First-principles data

When LaPt<sub>4</sub>P<sub>6</sub> [No. 15] is calculated with DFT (r2SCAN), the P–P nearest-neighbor distance is 2.20 Å, the NN Pt–P separation is 2.37 Å and the NN La–Pt separation is 2.82 Å. When MoBr<sub>2</sub>Cl<sub>2</sub> [No. 12] is calculated with r²SCAN+U+rVV10, the NN Mo–Cl separation is 2.32 Å and the NN Mo–Br separation is 2.59 Å. When LaScPt<sub>2</sub>Cu [No. 119] is calculated with DFT (r2SCAN), the NN Pt–Cu separation is 2.68 Å, the NN Sc–Pt separation is 2.68 Å and the NN La–Pt separation is 3.15 Å. When potassium triniobate [No. 59] is calculated with DFT (r2SCAN), the NN Nb–O separation is 1.75 Å and the NN K–O separation is 2.66 Å. We ran r²SCAN+rVV10 on TlReCl6 [C2/c] and found that its NN Re–Cl separation is 2.31 Å and its NN Tl–Cl separation is 3.11 Å. When Ba<sub>3</sub>Bi<sub>2</sub>Te<sub>2</sub>S<sub>4</sub> [No. 166] is calculated with r²SCAN+rVV10, the NN Bi–Te separation is 3.06 Å, the NN Bi–S separation is 3.07 Å and the NN Ba–S separation is 3.14 Å. We ran DFT (r2SCAN) on SrCa<sub>2</sub>Rh<sub>6</sub>P<sub>6</sub> [No. 71] and found that its P–P nearest-neighbor distance is 2.22 Å, its NN Rh–P separation is 2.31 Å, its NN Ca–P separation is 3.14 Å and its NN Sr–P separation is 3.15 Å. We ran r²SCAN+rVV10 on TaV2Te6 [C2/m] and found that its NN V–Te separation is 2.69 Å and its NN Ta–Te separation is 2.78 Å. When RbAg<sub>2</sub>CrCl<sub>8</sub> [No. 2] is calculated with r²SCAN+U+rVV10, the NN Cr–Cl separation is 2.35 Å, the NN Ag–Cl separation is 2.45 Å and the NN Rb–Cl separation is 3.34 Å. When Hf<sub>2</sub>ZrBi [No. 123] is calculated with DFT (r2SCAN), the NN Hf–Bi separation is 3.11 Å and the NN Hf–Zr separation is 3.11 Å. When Ag5Bi [Cmmm] is calculated with DFT (r2SCAN), the Ag–Ag nearest-neighbor distance is 2.88 Å and the NN Ag–Bi separation is 3.00 Å. We ran r²SCAN+U+rVV10 on RbFe<sub>2</sub>Br<sub>6</sub> [No. 5] and found that its NN Fe–Br separation is 2.31 Å and its NN Rb–Br separation is 3.37 Å. When Ta3V2B6 [Cmmm] is calculated with DFT (r2SCAN), the B–B nearest-neighbor distance is 1.80 Å, the NN V–B separation is 2.25 Å and the NN Ta–B separation is 2.35 Å. We ran DFT (r2SCAN) on ScTaB<sub>3</sub> [No. 63] and found that its B–B nearest-neighbor distance is 1.79 Å, its NN Ta–B separation is 2.42 Å and its NN Sc–B separation is 2.48 Å. When TlNpBr<sub>4</sub> [No. 15] is calculated with r²SCAN+rVV10, the NN Np–Br separation is 2.85 Å and the NN Tl–Br separation is 3.31 Å. We ran DFT (r2SCAN) on La<sub>2</sub>Ni<sub>2</sub>InAl [No. 8] and found that its NN Ni–Al separation is 2.43 Å, its NN La–Ni separation is 2.63 Å and its NN Ni–In separation is 2.65 Å. When SrCa<sub>2</sub>YSe<sub>4</sub> [No. 10] is calculated with r²SCAN+rVV10, the NN Ca–Se separation is 2.91 Å, the NN Y–Se separation is 2.92 Å and the NN Sr–Se separation is 3.02 Å. When RaSrMgP<sub>2</sub> [No. 36] is calculated with r²SCAN+rVV10, the NN Mg–P separation is 2.61 Å, the NN Sr–P separation is 2.99 Å and the NN Ra–P separation is 3.26 Å. When V<sub>5</sub>Mo<sub>4</sub>Mn [No. 123] is calculated with DFT (r2SCAN), the NN V–Mn separation is 2.63 Å and the NN V–Mo separation is 2.63 Å. When Na<sub>3</sub>HO [No. 11] is calculated with DFT (r2SCAN), the NN Na–H separation is 2.24 Å and the NN Na–O separation is 2.32 Å. We ran DFT (r2SCAN) on Tl2Cu2NpS4 [C2/m] and found that its NN Cu–S separation is 2.31 Å, its NN Np–S separation is 2.70 Å and its NN Tl–S separation is 3.18 Å. When Ti4AgGaC2 [P63/mmc] is calculated with DFT (r2SCAN), the NN Ti–C separation is 2.10 Å, the NN Ti–Ga separation is 2.82 Å and the NN Ti–Ag separation is 2.95 Å. We ran DFT (r2SCAN) on Na<sub>2</sub>HoIO<sub>6</sub> [No. 14] and found that its NN I–O separation is 1.87 Å, its NN Ho–O separation is 2.21 Å and its NN Na–O separation is 2.37 Å. When La<sub>5</sub>Si<sub>5</sub>I<sub>3</sub> [No. 12] is calculated with r²SCAN+rVV10, the Si–Si nearest-neighbor distance is 2.36 Å, the NN La–Si separation is 3.02 Å and the NN La–I separation is 3.31 Å. We ran DFT (r2SCAN) on Sc<sub>2</sub>TlP [No. 166] and found that its NN Sc–P separation is 2.58 Å and its NN Sc–Tl separation is 3.12 Å. When La<sub>3</sub>PTe<sub>2</sub> [No. 12] is calculated with r²SCAN+rVV10, the NN La–P separation is 2.99 Å and the NN La–Te separation is 3.17 Å. When UPo<sub>3</sub> [No. 11] is calculated with r²SCAN+rVV10, the Po–Po nearest-neighbor distance is 2.94 Å and the NN U–Po separation is 3.21 Å. We ran DFT (r2SCAN) on SnSiP<sub>3</sub> [No. 62] and found that its P–P nearest-neighbor distance is 2.17 Å, its NN Si–P separation is 2.26 Å and its NN Sn–P separation is 2.75 Å. We ran DFT (r2SCAN) on Y<sub>3</sub>Np<sub>2</sub>O<sub>10</sub> [No. 12] and found that its NN Np–O separation is 2.13 Å and its NN Y–O separation is 2.29 Å. We ran r²SCAN+rVV10 on Sn<sub>3</sub>Te<sub>2</sub>S [No. 15] and found that its NN Sn–S separation is 2.85 Å and its NN Sn–Te separation is 3.05 Å. We ran r²SCAN+U on Ba<sub>2</sub>Cu<sub>2</sub>RuO<sub>6</sub> [No. 8] and found that its NN Cu–O separation is 1.85 Å, its NN Ru–O separation is 1.91 Å and its NN Ba–O separation is 2.66 Å. When Pd<sub>4</sub>AuSb [No. 12] is calculated with DFT (r2SCAN), the NN Pd–Au separation is 2.80 Å and the NN Pd–Sb separation is 2.80 Å.